DFT results

chlorine incorporated in place of oxygen in an amorphous Ga-Zn-O network (Ga-to-Zn ratio of 5 to 1), at an O site originally bonded to Ga at 1.81 Å, Ga at 1.92 Å, Zn at 2.02 Å / r2SCAN (remark: a learned potential made the glass; not checked against measurements; one site in one model) / reaction energy Er for occupying the vacant O site from ½Cl2 (charge state going from 0 to +1, electron chemical potential at the CBM, negative if downhill): -1.22 eV / reaction energy Er for occupying the vacant O site from ½Cl2 (charge state going from +2 to +1, electron chemical potential at the CBM, negative if downhill): -2.01 eV